half-Heusler MgPtSn | r2SCAN+SOC | formation enthalpy: -0.7 eV/atom
In$_3$GaAlP$_5$ in Cm | r2SCAN | density: 4.220 g/cm^3 | average nearest-neighbor distance: 2.425 Å | a: 21.02 Å | lattice parameter b: 4.041 Å | unit-cell edge length c: 5.741 Å | conventional-cell β: 105.8 degrees